When SnSO₄ in Pnma, orthorhombic (at 6 GPa) is calculated with rVV10, the lowest zone-center optical phonon frequency (negative if imaginary) is 26.07 cm-1.